{"formula": "BiO6Sr2Zr", "sg": "P2_1/c, No. 14", "case": "-0.75% [010] uniaxial strain", "xc": "MACE-MPA-0 (machine-learned potential)", "V/N [Å^3/atom]": 15.2}